| Compound | Symmetry | Theory | Result |
|---|---|---|---|
| ZrNbAlC | P-6m2 | r2SCAN | lattice constant a 3.195 Å; lattice constant c 14.30 Å; density 5.862 g/cm³; mean distance to the nearest neighbour 2.410 Å |
| In2Al5P7 | R3m | r2SCAN | lattice constant a 3.957 Å; lattice constant c 68.00 Å; density 3.142 g/cm³; mean distance to the nearest neighbour 2.389 Å |
| NiAl5 | C2/m | r2SCAN | lattice constant a 4.704 Å; lattice constant b 8.269 Å; lattice constant c 4.730 Å; density 3.703 g/cm³; mean distance to the nearest neighbour 2.696 Å; β of the conventional cell 109.4 ° |
| Ti5Al | Cmmm | r2SCAN | lattice constant a 4.072 Å; lattice constant b 12.26 Å; lattice constant c 4.051 Å; density 4.374 g/cm³; mean distance to the nearest neighbour 2.868 Å; mean distance from Al to its 12 nearest neighbours 2.872 Å |